DFT results

Crystal	System	Theory	Remark	Result
Sb$_2$S$_3$(100) with an AuSn(0001) overlayer	-	r2SCAN+rVV10 with HSE06 band edges	this method failed a lab check: a barrier's change between two metals on one substrate	electron Schottky barrier 0.56 eV; hole Schottky barrier 1.23 eV
YZn/Ge(110) stack	-	r2SCAN with HSE06 band edges	this method failed its lab check	electron Schottky barrier 0.62 eV; hole Schottky barrier 0.03 eV
InNbO$_4$(110) with a WB$_2$(0001) overlayer	-	r2SCAN+rVV10 with HSE06 band edges	this method failed a lab check: a barrier's change between two metals on one substrate	electron Schottky barrier 0.99 eV; hole Schottky barrier 3.88 eV
HfS$_2$ monolayer on a Pb(110) electrode	-	r2SCAN+rVV10 with HSE06 band edges	this method failed a lab check: a barrier's change between two contacts, against spectra	electron Schottky barrier 0.245 eV; hole Schottky barrier 1.808 eV
CaMg$_2$/6H-SiC(0001) stack	-	r2SCAN with HSE06 band edges	this method failed its lab check	electron Schottky barrier 1.01 eV; hole Schottky barrier 1.90 eV
ScAg/AlGaN$_2$(0001) stack	-	r2SCAN with HSE06 band edges	this method failed its lab check	electron Schottky barrier 0.86 eV; hole Schottky barrier 3.33 eV
arsenene monolayer on a Sn(100) electrode	-	r2SCAN+rVV10 with HSE06 band edges	this method failed a lab check: a barrier's change between two contacts, against spectra	electron Schottky barrier 0.694 eV; hole Schottky barrier 1.41 eV
CuInO$_2$(11$\bar{2}$0) with a tetragonal YSi$_2$(001) overlayer	-	r2SCAN+rVV10 with HSE06 band edges	this method failed a lab check: a barrier's change between two metals on one substrate	electron Schottky barrier 0.08 eV; hole Schottky barrier 1.60 eV
InOF(101) with a RuAl(110) overlayer	-	r2SCAN+rVV10 with HSE06 band edges	this method failed a lab check: a barrier's change between two metals on one substrate	electron Schottky barrier -0.25 eV; hole Schottky barrier 3.40 eV
GaN with an a-Hf$_{0.7}$Zr$_{0.3}$O$_{1.45}$N$_{0.36}$ overlayer	-	r2SCAN with hybrid band edges	a learned potential made the glass; this method failed a lab check: barrier for electrons	conduction band offset (barrier for electrons) 1.01 eV
Bi$_2$TeO$_6$(110) with a Ti$_3$InN(111) overlayer	-	r2SCAN+rVV10 with HSE06 band edges	this method failed a lab check: a barrier's change between two metals on one substrate	electron Schottky barrier -0.01 eV; hole Schottky barrier 2.98 eV
B-type pentoxide-structured Ta$_2$O$_5$(100)/Fe(110) interface	-	r2SCAN+rVV10 with HSE06 band edges	-	electron Schottky barrier 1.09 eV
HfS$_2$(0001) with a TiSi$_2$(021) [Cmcm] overlayer	-	r2SCAN+rVV10 with HSE06 band edges	this method failed a lab check: a barrier's change between two metals on one substrate	electron Schottky barrier 0.27 eV; hole Schottky barrier 1.57 eV
CrB/AlGaSb$_2$(001) stack	-	r2SCAN with HSE06 band edges	this method failed its lab check	electron Schottky barrier 0.84 eV; hole Schottky barrier 0.01 eV
TiN/O-terminated diamond(111) stack	-	r2SCAN with HSE06 band edges	this method failed its lab check	electron Schottky barrier 3.52 eV; hole Schottky barrier 1.78 eV
Sn(100) on CaSnO3(001) (orthorhombic perovskite structure)	-	r2SCAN+rVV10 with HSE06 band edges	-	electron Schottky barrier 0.74 eV
Zr on AlGaN2(10-10)	-	r2SCAN with HSE06 band edges	this method failed its lab check	electron Schottky barrier 1.73 eV; hole Schottky barrier 2.46 eV
YNbO$_4$(010) with a Ti$_2$AlC(0001) overlayer	-	r2SCAN+rVV10 with HSE06 band edges	this method failed a lab check: a barrier's change between two metals on one substrate	electron Schottky barrier 0.86 eV; hole Schottky barrier 4.33 eV
GaN with an a-Tm$_{0.8}$Ti$_{0.2}$O$_{1.6}$ overlayer	-	r2SCAN with hybrid band edges	a learned potential made the glass; this method failed a lab check: barrier for electrons; 4f levels left out	conduction band offset (barrier for electrons) 1.391 eV
MgSe(100) with a ScPd$_3$(100) overlayer	-	r2SCAN+rVV10 with HSE06 band edges	this method failed a lab check: a barrier's change between two metals on one substrate	electron Schottky barrier 1.00 eV; hole Schottky barrier 1.54 eV
amorphous Ba0.5Si0.5O0.91N0.39 on GaN	-	r2SCAN with hybrid band edges	a learned potential made the glass; this method failed a lab check: barrier for electrons	conduction band offset (barrier for electrons) 1.686 eV
Zr$_6$FeAl$_2$/4H-SiC(0001) stack	-	r2SCAN with HSE06 band edges	this method failed its lab check	electron Schottky barrier 0.70 eV; hole Schottky barrier 2.44 eV
Y_Ti at the C49-TiSi$_2$(021)/Si(110) interface	1.19×10¹⁴ per cm²	hybrid DFT (HSE06)	an idealized interface; the same calculation in r2SCAN failed its lab check	Schottky barrier height for electrons, φ$_{Bn}$ 0.53 eV; Φ$_{Bp}$ 0.62 eV
ZnWO$_4$(010) with a Tc(0001) overlayer	-	r2SCAN+rVV10 with HSE06 band edges	this method failed a lab check: a barrier's change between two metals on one substrate	electron Schottky barrier 0.39 eV; hole Schottky barrier 3.95 eV